At the r2SCAN+rVV10 level, LaGaTe3 in Pmn2_1 shows a net magnetic moment of 0.0 μB/atom.

According to r2SCAN, GaHfF7 in P21/c has a volume of 12 Å³/atom.